First-principles data

We ran HSE06 on r2SCAN geometries on an O atom (bonded to 2 In, 1 Ga and 1 Zn; 3.38 Å from the defect) at interstitial H (charge +1; as a hydroxyl; nearest metals In at 2.6 Å, In at 2.6 Å, In at 3.0 Å, Ga at 3.0 Å and Zn at 3.3 Å) in a-InGaZnO₄ at a low density of 4.75 g/cm³ (remark: such values missed their lab check; a learned potential made the glass) and found that its quadrupole coupling C_Q of ¹⁷O is 3.56 MHz.